First-principles data

anatase-phase TiO2 (space group I41/amd) with 3.12% of the Ti atoms replaced by W (9.1×10²⁰ cm⁻³), periodic array of neutral dopants, at the undoped r2SCAN lattice, no spin-orbit coupling; TASK on r2SCAN geometries (remark: not checked against measurements); W-projected weight of the conduction-band edge: 6.8 %; conduction band edge spin splitting (minority minus majority): 0.037 eV